First-principles data

[RPA@r²SCAN] RuB in P63/mmc: energy per atom referenced to the P-6m2 structure = 49.44 meV per atom